* Ca₂BiH (calcium bismuth hydride) (P4/nmm, No. 129): hybrid DFT (HSE06) calculated band gap 0.85 eV
* Tb₃GaO₆ (terbium gallium oxide) (Cmc2₁, No. 36): hybrid DFT (HSE06) (remark: 4f levels left out) calculated band gap 5.33 eV
* Rb5H3Cl2 (C2/m): hybrid DFT (HSE06) calculated band gap 4.16 eV
* kravtsovite (PdAg₂S): hybrid DFT (HSE06) calculated band gap 0.00 eV